Calculated properties

[HSE06 ΔSCF on r²SCAN geometries] beta-Ga2O3 in C2/m, Be on Ga's site next to Cl on O's site, charge +2, on the O site with 3 Ga at 1.84 to 1.94 Å and the Ga site with 4 O at 1.84 to 1.87 Å, atom: Be with 3 O at 1.57 to 1.62 Å and 1 Cl at 2.31 Å, part of the defect (remark: such values missed their lab check, which had only other elements; the ground state's spin is unsure): Be 1s core-level binding energy shift relative to substitutional Be on the Ga site in charge state -1 = 1.29 eV
[r²SCAN ΔSCF] 4H-SiC in P6₃mc, substitutional Cl on the C site adjacent to substitutional Be on the Si site (ClC–BeSi), 4H polytype, charge +1, on the C site with 4 Si at 1.89 Å and the Si site with 4 C at 1.89 to 1.90 Å, atom: Be with 3 C at 1.80 to 1.81 Å and 1 Cl at 2.25 Å, part of the defect (remark: such values missed their lab check, which had only other elements): Be 1s core-level binding energy shift relative to substitutional Be on the Si site in charge state -2 = 1.83 eV